Ba3Ge6O9N4 (space group P3), at 600 K by DFT (r2SCAN) => median mean free path of heat carriers 12 nm, median speed of heat-carrying phonons 2.4 km/s, median phonon lifetime (heat-carrying modes) 3.9 ps